Simulation summary

DFT (PBEsol) run on Al2Nb3TiC2 (#156), +2.4% biaxial strain in the (0001) plane finished: out-of-plane strain normal to (0001) = -1.788 %
DFT (PBEsol) run on Pb3S2Se (#164), -1% biaxial strain in the (0001) plane finished: out-of-plane strain normal to (0001) = 1.108 %
PBE+D3(BJ) run on ordered In0.75Ga0.25Se (#156), -2% biaxial strain in the (0001) plane finished: out-of-plane strain normal to (0001) = 1.181 %
r2SCAN meta-GGA run on In3P2As (#156), -1.5% biaxial strain in the (0001) plane finished: out-of-plane strain normal to (0001) = 0.883 %
DFT (PBEsol) run on VC (P-6m2), +2% biaxial strain in the (0001) plane finished: out-of-plane strain normal to (0001) = -0.988 %
r2SCAN meta-GGA run on ZrHfAl4C5 (#160), -3% biaxial strain in the (0001) plane finished: out-of-plane strain normal to (0001) = 1.257 %
DFT (PBE) run on calcite-type MnCO3, -3% biaxial strain in the (0001) plane finished: out-of-plane strain normal to (0001) = 3.521 %
PBE+D3(BJ) run on ordered W0.5Mo0.5Se2 (#187), +2.4% biaxial strain in the (0001) plane finished: out-of-plane strain normal to (0001) = -0.917 %
DFT (PBE) run on Co3IrSi4 (#146), -2% biaxial strain in the (0001) plane finished: out-of-plane strain normal to (0001) = 1.719 %
r2SCAN meta-GGA run on CdIr4 (#166), +1.5% biaxial strain in the (0001) plane finished: out-of-plane strain normal to (0001) = -0.970 %
PBE+D3(BJ) run on Se (#152), -1.5% biaxial strain in the (0001) plane finished: out-of-plane strain normal to (0001) = 0.852 %
DFT-LDA run on SnZnTi4N2 (#187), +1% biaxial strain in the (0001) plane finished: out-of-plane strain normal to (0001) = -0.811 %
PBE+D3(BJ) run on SnVS2Se2 (#156), +1% biaxial strain in the (0001) plane finished: out-of-plane strain normal to (0001) = -0.885 %
PBE+D3(BJ) run on ordered MoSSe0.5Te0.5 (#156), -2.4% biaxial strain in the (0001) plane finished: out-of-plane strain normal to (0001) = 0.941 %
DFT (PBE) run on SnSi2C3 (#156), -2% biaxial strain in the (0001) plane finished: out-of-plane strain normal to (0001) = 0.452 %
DFT (PBE) run on NbZr2Hf2N5 (#160), -3% biaxial strain in the (0001) plane finished: out-of-plane strain normal to (0001) = 2.876 %